Calculated properties

We ran transition-state theory on CCSD(T)//PBE0-D3(BJ) on the gas-phase reaction PdCp2 + H2O → PdCp(OH) + CpH (remark: not checked against measurements; the saddle lies below the separated products; a ground state's spin is unsure; the barrier from the reactants' complex may be much higher) and found that its common logarithm of the pseudo-unimolecular rate constant in s⁻¹ at 200 °C with the co-reactant at 100 Pa is -11.2, its common logarithm of the pseudo-unimolecular rate constant in s⁻¹ at 300 °C with the co-reactant at 100 Pa is -8.7 and its common logarithm of the pseudo-unimolecular rate constant in s⁻¹ at 400 °C with the co-reactant at 100 Pa is -7.0.
We ran transition-state theory on ωB97M-V//PBE0-D3(BJ) on the gas-phase reaction Al(OtBu)3 + H2S → Al(OtBu)2(SH) + tBuOH (remark: not checked against measurements; the saddle lies below the separated products; the reactants first form a complex; the barrier from the reactants' complex may be much higher) and found that its common logarithm of the pseudo-unimolecular rate constant in s⁻¹ at 200 °C with the co-reactant at 100 Pa is 4.5, its common logarithm of the pseudo-unimolecular rate constant in s⁻¹ at 300 °C with the co-reactant at 100 Pa is 4.1 and its common logarithm of the pseudo-unimolecular rate constant in s⁻¹ at 400 °C with the co-reactant at 100 Pa is 3.9.
When the gas-phase reaction Ru(EtCp)2 + H2 → Ru(EtCp)H + EtCpH is calculated with transition-state theory on CCSD(T)//PBE0-D3(BJ) (remark: not checked against measurements; the saddle lies below the separated products; oxidative addition wasn't searched), the common logarithm of the pseudo-unimolecular rate constant in s⁻¹ at 200 °C with the co-reactant at 100 Pa is -29.2, the common logarithm of the pseudo-unimolecular rate constant in s⁻¹ at 300 °C with the co-reactant at 100 Pa is -22.0 and the common logarithm of the pseudo-unimolecular rate constant in s⁻¹ at 400 °C with the co-reactant at 100 Pa is -17.8.
When the gas-phase reaction Zn(OtBu)2 + HF → ZnF(OtBu) + tBuOH is calculated with transition-state theory on CCSD(T)//PBE0-D3(BJ) (remark: not checked against measurements; the saddle lies below the separated products; the reactants first form a complex; the barrier from the reactants' complex may be much higher), the common logarithm of the pseudo-unimolecular rate constant in s⁻¹ at 300 °C with the co-reactant at 100 Pa is 6.9 and the common logarithm of the pseudo-unimolecular rate constant in s⁻¹ at 400 °C with the co-reactant at 100 Pa is 6.2.
We ran transition-state theory on PBE0-D3(BJ) on the gas-phase reaction GaI3 + H2S → GaI2(SH) + HI (remark: not checked against measurements; the saddle lies below the separated products; the barrier from the reactants' complex may be much higher) and found that its common logarithm of the pseudo-unimolecular rate constant in s⁻¹ at 200 °C with the co-reactant at 100 Pa is 0.2, its common logarithm of the pseudo-unimolecular rate constant in s⁻¹ at 300 °C with the co-reactant at 100 Pa is 0.6 and its common logarithm of the pseudo-unimolecular rate constant in s⁻¹ at 400 °C with the co-reactant at 100 Pa is 1.0.
We ran transition-state theory on PBE0-D3(BJ) on the gas-phase reaction Se(SiMe3)2 + NH3 → Se(SiMe3)(NH2) + SiHMe3 (remark: not checked against measurements; a lower saddle may have been missed; the barrier from the reactants' complex may be much higher) and found that its common logarithm of the pseudo-unimolecular rate constant in s⁻¹ at 200 °C with the co-reactant at 100 Pa is -37.7, its common logarithm of the pseudo-unimolecular rate constant in s⁻¹ at 300 °C with the co-reactant at 100 Pa is -30.5 and its common logarithm of the pseudo-unimolecular rate constant in s⁻¹ at 400 °C with the co-reactant at 100 Pa is -25.5.
When the gas-phase reaction Sn(Me-amd)2 + H2O → Sn(OH)(Me-amd) + HMe-amd (Me-amd: N,N'-dimethylacetamidinato) is calculated with transition-state theory on ωB97M-V//PBE0-D3(BJ) (remark: not checked against measurements; the saddle lies below the separated products; the reactants first form a complex; the barrier from the reactants' complex may be much higher), the common logarithm of the pseudo-unimolecular rate constant in s⁻¹ at 200 °C with the co-reactant at 100 Pa is 3.3, the common logarithm of the pseudo-unimolecular rate constant in s⁻¹ at 300 °C with the co-reactant at 100 Pa is 3.0 and the common logarithm of the pseudo-unimolecular rate constant in s⁻¹ at 400 °C with the co-reactant at 100 Pa is 2.8.
When the gas-phase reaction Ge(OiPr)4 + HF → GeF(OiPr)3 + iPrOH is calculated with transition-state theory on ωB97M-V//PBE0-D3(BJ) (remark: not checked against measurements; the barrier from the reactants' complex may be much higher), the common logarithm of the pseudo-unimolecular rate constant in s⁻¹ at 200 °C with the co-reactant at 100 Pa is 0.3, the common logarithm of the pseudo-unimolecular rate constant in s⁻¹ at 300 °C with the co-reactant at 100 Pa is 0.7 and the common logarithm of the pseudo-unimolecular rate constant in s⁻¹ at 400 °C with the co-reactant at 100 Pa is 1.1.
We ran transition-state theory on ωB97M(2)//PBE0-D3(BJ) on the gas-phase reaction B(OiPr)3 + HF → BF(OiPr)2 + iPrOH (remark: not checked against measurements; the barrier from the reactants' complex may be much higher) and found that its common logarithm of the pseudo-unimolecular rate constant in s⁻¹ at 200 °C with the co-reactant at 100 Pa is -5.1, its common logarithm of the pseudo-unimolecular rate constant in s⁻¹ at 300 °C with the co-reactant at 100 Pa is -3.7 and its common logarithm of the pseudo-unimolecular rate constant in s⁻¹ at 400 °C with the co-reactant at 100 Pa is -2.7.
We ran transition-state theory on ωB97M(2)//PBE0-D3(BJ) on the gas-phase reaction InMe2(dmp) + HF → InMeF(dmp) + CH4 (dmp: 3-dimethylaminopropyl) (remark: not checked against measurements; the barrier from the reactants' complex may be much higher) and found that its common logarithm of the pseudo-unimolecular rate constant in s⁻¹ at 200 °C with the co-reactant at 100 Pa is -0.1, its common logarithm of the pseudo-unimolecular rate constant in s⁻¹ at 300 °C with the co-reactant at 100 Pa is 0.4 and its common logarithm of the pseudo-unimolecular rate constant in s⁻¹ at 400 °C with the co-reactant at 100 Pa is 0.7.
We ran transition-state theory on PBE0-D3(BJ) on the gas-phase reaction TiEt4 + H2S → TiEt3(SH) + C2H6 (remark: not checked against measurements; the barrier from the reactants' complex may be much higher) and found that its common logarithm of the pseudo-unimolecular rate constant in s⁻¹ at 200 °C with the co-reactant at 100 Pa is -0.8, its common logarithm of the pseudo-unimolecular rate constant in s⁻¹ at 300 °C with the co-reactant at 100 Pa is -0.4 and its common logarithm of the pseudo-unimolecular rate constant in s⁻¹ at 400 °C with the co-reactant at 100 Pa is -0.1.
When the gas-phase reaction Ru(EtCp)Et(CO)2 + SiH4 → Ru(EtCp)H(CO)2 + SiH3Et is calculated with transition-state theory on ωB97M-V//PBE0-D3(BJ) (remark: not checked against measurements; oxidative addition wasn't searched), the common logarithm of the pseudo-unimolecular rate constant in s⁻¹ at 200 °C with the co-reactant at 100 Pa is -31.0, the common logarithm of the pseudo-unimolecular rate constant in s⁻¹ at 300 °C with the co-reactant at 100 Pa is -25.1 and the common logarithm of the pseudo-unimolecular rate constant in s⁻¹ at 400 °C with the co-reactant at 100 Pa is -21.0.
When the gas-phase reaction MgEt2 + H2O → MgEt(OH) + C2H6 is calculated with transition-state theory on r²SCAN-D4//PBE0-D3(BJ) (remark: not checked against measurements; the reactants first form a complex; the barrier from the reactants' complex may be much higher; at the collision or kT/h limit), the common logarithm of the pseudo-unimolecular rate constant in s⁻¹ at 200 °C with the co-reactant at 100 Pa is 7.0 and the common logarithm of the pseudo-unimolecular rate constant in s⁻¹ at 300 °C with the co-reactant at 100 Pa is 7.0.
We ran transition-state theory on r²SCAN-D4//PBE0-D3(BJ) on the gas-phase reaction MgH2 + NH3 → MgH(NH2) + H2 (remark: not checked against measurements; the barrier from the reactants' complex may be much higher) and found that its common logarithm of the pseudo-unimolecular rate constant in s⁻¹ at 200 °C with the co-reactant at 100 Pa is 4.9, its common logarithm of the pseudo-unimolecular rate constant in s⁻¹ at 300 °C with the co-reactant at 100 Pa is 4.8 and its common logarithm of the pseudo-unimolecular rate constant in s⁻¹ at 400 °C with the co-reactant at 100 Pa is 4.8.
When the gas-phase reaction Te(NEt2)2 + H2O → Te(NEt2)(OH) + HNEt2 is calculated with transition-state theory on ωB97M(2)//PBE0-D3(BJ) (remark: not checked against measurements; the barrier from the reactants' complex may be much higher), the common logarithm of the pseudo-unimolecular rate constant in s⁻¹ at 200 °C with the co-reactant at 100 Pa is -2.0, the common logarithm of the pseudo-unimolecular rate constant in s⁻¹ at 300 °C with the co-reactant at 100 Pa is -1.3 and the common logarithm of the pseudo-unimolecular rate constant in s⁻¹ at 400 °C with the co-reactant at 100 Pa is -0.8.
When the gas-phase reaction Ge2H6 + NH3 → GeH3(NH2) + GeH4 is calculated with transition-state theory on ωB97M(2)//PBE0-D3(BJ) (remark: not checked against measurements; the barrier from the reactants' complex may be much higher), the common logarithm of the pseudo-unimolecular rate constant in s⁻¹ at 200 °C with the co-reactant at 100 Pa is -17.1, the common logarithm of the pseudo-unimolecular rate constant in s⁻¹ at 300 °C with the co-reactant at 100 Pa is -13.5 and the common logarithm of the pseudo-unimolecular rate constant in s⁻¹ at 400 °C with the co-reactant at 100 Pa is -10.9.